DFT (r2SCAN) run on Sr2MnFeO6 [P4/mmm], neutral Sr vacancy, 40-atom cell, from the pure elements finished: E_f = 9.2 eV
hybrid DFT (HSE06) run on Ti₄CrCN₄ [C2/m], neutral C on the N site (next to 2 Cr and 4 Ti), supercell size: 30 atoms, reference: pure elements (remark: not the ground state; doubtful: it includes the strain energy of another functional's geometry) finished: E_f = 1.7 eV